Within DFT (PBEsol), LaCuO3(010) [Ama2] (12.7 Å thin film) is found to have an ionization potential of 4.74 eV.

The (10-10) surface of 2H-CuAlO2 [P63/mmc] (4.9 Å film) was studied in BEEF-vdW, where its ionization potential equals 5.04 eV.